We ran PBEsol on a neutral Al vacancy defect (next to 2 Al, 2 Cu, 4 Pt and 2 Ti) in TiPt$_{2}$CuAl$_{2}$ (space group P2/m, monoclinic) (vs. pure elements, 36 atoms/cell) and found that its formation energy is 2.19 eV.
In experiments on GeS2 (phase not stated), the formation enthalpy is -125.4 kJ/mol (298 K). We ran HSE06+D3(BJ) on GeS$_{2}$ (space group P2$_{1}$/c, monoclinic) (remark: doubtful: it includes the strain energy of another functional's geometry) and found that its formation energy is -0.48 eV/atom.
We ran r2SCAN on In replacing Sn in Mg$_{4}$Au$_{2}$Sn (space group R$\bar{3}$m, rhombohedral) (1 out of 4) and found that its density of states within about 0.4 eV of the Fermi level is 0.320 states/eV per atom.
We ran MACE-MPA-0 (machine-learned potential) on neutral O in an interstitial position in SrPd$_{6}$Si$_{4}$ (space group P$\bar{6}$m2, hexagonal) (vs. pure elements, 33 atoms/cell) and found that its formation energy is -2.10 eV.